DFT results

- Mg3Pd4Sn2 [No. 164]: r2SCAN average QTAIM charge of Mg 1.58 e, average QTAIM charge of Pd -1.20 e, average QTAIM charge of Sn 0.04 e
- C15H11NO3 [No. 2]: r²SCAN+rVV10 average QTAIM charge of C 0.24 e, average QTAIM charge of H 0.13 e, average QTAIM charge of O -1.24 e, average QTAIM charge of N -1.28 e
- AuSb2As2 [No. 12]: r²SCAN+rVV10 average QTAIM charge of Au -0.29 e, average QTAIM charge of Sb 0.30 e, average QTAIM charge of As -0.15 e
- Sr2Mg4AlSn3 [No. 115]: r2SCAN average QTAIM charge of Sr 1.38 e, average QTAIM charge of Mg 1.43 e, average QTAIM charge of Al -1.18 e, average QTAIM charge of Sn -2.44 e
- Ru2HfGa [No. 123]: r2SCAN average QTAIM charge of Ru -0.99 e, average QTAIM charge of Hf 1.61 e, average QTAIM charge of Ga 0.37 e
- Sr4Rh2Zn3 [C2/m]: r2SCAN average QTAIM charge of Sr 1.08 e, average QTAIM charge of Rh -1.36 e, average QTAIM charge of Zn -0.53 e
- Cu5O2(AsO4)2 [P-1]: r2SCAN average QTAIM charge of Cu 1.23 e, average QTAIM charge of As 2.81 e, average QTAIM charge of O -1.18 e
- Y3Sc4Ir4 [No. 71]: r2SCAN average QTAIM charge of Y 1.66 e, average QTAIM charge of Sc 1.44 e, average QTAIM charge of Ir -2.69 e
- WBe22 [Fd-3m]: r2SCAN average QTAIM charge of W -10.41 e
- Pd5PtCu6 [No. 65]: r2SCAN average QTAIM charge of Pd -0.24 e, average QTAIM charge of Pt -0.54 e, average QTAIM charge of Cu 0.29 e
- Rb5AuO2 [No. 63]: r²SCAN+rVV10 average QTAIM charge of Rb 0.75 e, average QTAIM charge of Au -0.84 e, average QTAIM charge of O -1.46 e
- Bi(TeO3)F [Pca21]: r2SCAN average QTAIM charge of Bi 2.13 e, average QTAIM charge of Te 2.37 e, average QTAIM charge of O -1.24 e, average QTAIM charge of F -0.79 e
- BeSn2Br6 [No. 15]: r²SCAN+rVV10 average QTAIM charge of Be 1.69 e, average QTAIM charge of Sn 1.18 e, average QTAIM charge of Br -0.67 e
- Y2CuZn5 [No. 63]: r2SCAN average QTAIM charge of Y 1.67 e, average QTAIM charge of Cu -0.99 e, average QTAIM charge of Zn -0.47 e
- AgCu2GeF8 [No. 2]: r²SCAN+U average QTAIM charge of Ag 0.81 e, average QTAIM charge of Cu 1.15 e, average QTAIM charge of Ge 2.80 e, average QTAIM charge of F -0.74 e
- Rb4K2In2O5 [No. 12]: r2SCAN average QTAIM charge of Rb 0.80 e, average QTAIM charge of K 0.80 e, average QTAIM charge of In 1.10 e, average QTAIM charge of O -1.40 e
- Rh2Zn3 [No. 83]: r2SCAN average QTAIM charge of Rh -0.55 e, average QTAIM charge of Zn 0.37 e
- Rb2HgIn2I6 [P-1]: r²SCAN+rVV10 average QTAIM charge of Rb 0.84 e, average QTAIM charge of Hg -0.07 e, average QTAIM charge of In 0.91 e, average QTAIM charge of I -0.57 e
- Zr4BBr6 [No. 55]: r²SCAN+rVV10 average QTAIM charge of Zr 1.62 e, average QTAIM charge of B -2.29 e, average QTAIM charge of Br -0.70 e
- Cs2TiNb6O18 [P-3m1]: r2SCAN average QTAIM charge of Cs 0.92 e, average QTAIM charge of Ti 2.42 e, average QTAIM charge of Nb 2.87 e, average QTAIM charge of O -1.19 e
- CeNiP2 [No. 119]: r2SCAN average QTAIM charge of Ce 1.59 e, average QTAIM charge of Ni -0.12 e, average QTAIM charge of P -0.73 e
- CeAuIn [No. 189]: r2SCAN average QTAIM charge of Ce 1.48 e, average QTAIM charge of Au -1.47 e, average QTAIM charge of In -0.01 e
- Y6Co2In [No. 71]: r2SCAN average QTAIM charge of Y 1.08 e, average QTAIM charge of Co -2.02 e, average QTAIM charge of In -2.41 e
- ZrFeSi2 [No. 64]: r2SCAN average QTAIM charge of Zr 1.47 e, average QTAIM charge of Fe -0.25 e, average QTAIM charge of Si -0.61 e